Formula; Space group; Functional; Magnetization [T]
monoclinic SnVBr4; P2/m; r²SCAN+U+rVV10; 0.20